Computed values

When tetragonal ZrF4 is calculated with DFT-r2SCAN, the magnetization M is 0.00 μ_B/atom. When cubic Sc3LiO4 (Pm-3m) is calculated with DFT-r2SCAN, the magnetization M is 0.00 μ_B/atom. We ran r²SCAN+rVV10 on orthorhombic ZnCd2S3 (Cmc21) and found that its magnetization M is 0.00 μ_B/atom. We ran r²SCAN+rVV10 on rhombohedral SnCrSe3 (R-3) (remark: the magnetic order is undecided) and found that its magnetization M is 0.60 μ_B/atom. We ran r²SCAN+rVV10 on Gd2SeI2 (R-3m) and found that its magnetization M is 0.00 μ_B/atom. When tetragonal LuB2C2 (P4/mbm) is calculated with DFT-r2SCAN, the magnetization M is 0.00 μ_B/atom. We ran DFT-r2SCAN on rhombohedral Al2Ca4Si2O11 (R-3c) and found that its magnetization M is 0.00 μ_B/atom. We ran DFT-HSE06 on Sc2TeS2 (Immm) and found that its magnetization M is 0.00 μ_B/atom. We ran DFT-r2SCAN on cubic Ru3Ta (Pm-3m) and found that its magnetization M is 0.00 μ_B/atom. We ran DFT-r2SCAN on cubic SnHf (P213) and found that its magnetization M is 0.00 μ_B/atom. We ran DFT-r2SCAN on monoclinic Rh3LaSb2 (C2/m) and found that its magnetization M is 0.00 μ_B/atom. When rhombohedral WTaAgO6 (R3) is calculated with r²SCAN+rVV10, the magnetization M is 0.00 μ_B/atom. When MnRhSi (Pnma) is calculated with DFT-r2SCAN, the magnetization M is 1.28 μ_B/atom. When KCu5V3O13 (P-1) is calculated with r²SCAN+U, the magnetization M is 0.00 μ_B/atom. When monoclinic Cd2Mg2TeSe3 (C2) is calculated with r²SCAN+rVV10, the magnetization M is 0.00 μ_B/atom. When monoclinic Al2Ag2TeSe3 (C2) is calculated with DFT-HSE06, the magnetization M is 0.00 μ_B/atom.